DFT results

ωB97M-V//ωB97X-D3(BJ) predicts that the electron-attachment-induced fragmentation of vapor-phase O₂CH into CO₂⁻ and neutral H (parent molecule: the neutral radical of the formato ligand) (remark: not checked against measurements) has a thermodynamic energy threshold E_thr at 0 K of -0.03 eV.
PBE0-D3(BJ)//ωB97X-D3(BJ) gives the gas-phase dissociative electron attachment e⁻ + GeMe(NH2)3 → GeMe(NH2)2⁻ + NH2 (remark: not checked against measurements) a thermodynamic energy threshold E_thr at 0 K of 2.36 eV.
CCSD(T)//ωB97X-D3(BJ) gives the gas-phase dissociative ionization e⁻ + SnH3(tBu) → SnH3⁺ + tBu + 2 e⁻ (remark: not checked against measurements) a thermodynamic energy threshold E_thr at 0 K of 10.22 eV.
ωB97M-V//ωB97X-D3(BJ) gives the gas-phase dissociative ionization e⁻ + Et2S2 → CH3CHSSCH2CH3⁺ + H + 2 e⁻ (parent molecule: diethyl disulfide) (remark: not checked against measurements) a thermodynamic energy threshold E_thr at 0 K of 10.41 eV.
PBE0-D3(BJ)//ωB97X-D3(BJ) predicts that the gas-phase dissociative ionization e⁻ + TaO(OMe) → TaO⁺ + OCH3 + 2 e⁻ (remark: not checked against measurements) has a thermodynamic energy threshold E_thr at 0 K of 12.37 eV.
B2GP-PLYP-D3(BJ)//ωB97X-D3(BJ) gives the gas-phase dissociative ionization e⁻ + LaCl2(OiPr) → LaCl(OiPr)⁺ + Cl + 2 e⁻ (remark: not checked against measurements) a thermodynamic energy threshold E_thr at 0 K of 10.48 eV.
B2GP-PLYP-D3(BJ)//ωB97X-D3(BJ) gives the gas-phase dissociative electron attachment e⁻ + Zn(EtCp)2 → Zn(EtCp)⁻ (as loosely held pieces) + EtCp (remark: not checked against measurements) a thermodynamic energy threshold E_thr at 0 K of 0.73 eV.
B2GP-PLYP-D3(BJ)//ωB97X-D3(BJ) gives the gas-phase dissociative electron attachment e⁻ + CuCl(CNMe) → Cu(CNMe)⁻ (as loosely held pieces) + Cl (CNMe: methyl isocyanide) (remark: not checked against measurements) a thermodynamic energy threshold E_thr at 0 K of 4.53 eV.
ωB97M-V//ωB97X-D3(BJ) predicts that the gas-phase dissociative ionization e⁻ + GeMe3(NEtMe) → GeMe3 + NEtMe⁺ (rearranged) + 2 e⁻ (remark: not checked against measurements) has a thermodynamic energy threshold E_thr at 0 K of 8.38 eV.
ωB97M-V//ωB97X-D3(BJ) predicts that the electron-attachment-induced fragmentation of vapor-phase FeCl₂(CO) into FeCl(CO)⁻ and neutral Cl (remark: not checked against measurements; spin-contaminated) has a thermodynamic energy threshold E_thr at 0 K of 2.32 eV.
r2SCAN-D4//ωB97X-D3(BJ) gives the gas-phase dissociative electron attachment e⁻ + GaH(OEt) → GaH + OEt⁻ (remark: not checked against measurements) a thermodynamic energy threshold E_thr at 0 K of 0.89 eV.
B2GP-PLYP-D3(BJ)//ωB97X-D3(BJ) gives the gas-phase ion-pair formation e⁻ + ZrF4(NMe3) → ZrF4⁻ + NMe3⁺ + e⁻ (remark: not checked against measurements) a thermodynamic energy threshold E_thr at 0 K of 8.40 eV.